DFT results

formula & space group & case & method & remark & result \\
\hline
Pd$_2$Si$_2$Y & - & (100) thin film, about 8 Å thick, with Au for the outermost Pd & r²SCAN & - & calculated band gap 0.00 eV \\
AlH$_4$Na & I4$_1$/a, no. 88 & neutral vacancy on the H sublattice (V$_{\mathrm{H}}$), 60-atom cell, from the pure elements & GGA-PBEsol & - & formation energy 1.37 eV \\
CGe$_3$Si$_8$ & Cm, no. 8 & neutral vacancy on the Ge sublattice (V$_{\mathrm{Ge}}$) (next to 2 Ge and 2 Si), 36-atom cell, from the pure elements & r²SCAN & - & formation energy 1.78 eV \\
FeTa$_5$ (110) surface & P4/mmm, no. 123 & 4.5 Å film & EAM (force field) & - & surface energy 2.03 J/m2 \\
Cl$_6$Cs$_2$Os & Fm$\bar{3}$m, no. 225 & neutral vacancy on the Cs sublattice (V$_{\mathrm{Cs}}$), 36-atom cell, from the pure elements & PET-OMat-S (machine-learned potential) & - & formation energy 3.64 eV \\
Cd2Zn2STe3 & Amm2 & Sb substituting for Te (site 2 of 2), 1 in 12 & HSE & - & calculated widest gap near the Fermi level 0.639 eV; calculated gap between filled and empty levels 0.000 eV \\
AlGaP$_2$Se$_4$Te$_4$ & P1, no. 1 & - & LDA & doubtful: it relaxed to a cell whose proportions differ from the given one's by over 8% & electron effective mass 0.58 m_e \\
LaN$_3$TaZr & P2$_1$/m, no. 11 & neutral vacancy on the La sublattice (V$_{\mathrm{La}}$), 24-atom cell & GGA-PBEsol & - & density of states within about 0.4 eV of the Fermi level 0.371 states/eV per atom \\
N$_7$Sc$_4$Y$_3$ & R$\bar{3}$m, no. 166 & neutral vacancy on the Y sublattice (V$_{\mathrm{Y}}$) (site 1 of 2), 42-atom cell, from the pure elements & GGA-PBEsol & doubtful: it relaxed to a cell whose proportions differ from the given one's by over 8% & formation energy 8.72 eV \\
Hf$_4$N$_4$Sc & I4/m, no. 87 & - & MS-B86bl & - & density of states within about 0.2 eV of the Fermi level 0.335 states/eV per atom \\
AgLa$_2$PdSb$_4$ & P$\bar{4}$m2, no. 115 & Li-for-Pd substitution (Li$_{\mathrm{Pd}}$), 1 in 4 & r²SCAN & - & lattice constant a 4.425 Å; lattice constant c 10.76 Å; mean distance from the doped site to its 4 nearest neighbours 2.833 Å; change in volume per atom 0.434 % \\
Ca2InGaP2 & P4mm & - & HSE & - & calculated band gap 0.00 eV \\
AsBi$_2$SbSc$_4$ & P2/m, no. 10 & Te-for-Sb substitution (Te$_{\mathrm{Sb}}$), 1 in 4 & SevenNet-0 (machine-learned potential) & - & substitution energy -0.87 eV \\
AsBi$_2$Zr$_6$ & P31m, no. 157 & In-for-Bi substitution (In$_{\mathrm{Bi}}$), 1 in 6 & LDA & - & density of states within about 0.4 eV of the Fermi level 0.771 states/eV per atom \\
Zr3Ti2N5 & Immm & (010) surface, 8.9 Å film & r²SCAN & - & work function 2.17 eV \\
Cu$_2$PdSc$_2$ & P4/mbm, no. 127 & - & GGA-PBEsol & - & formation energy -0.42 eV/atom \\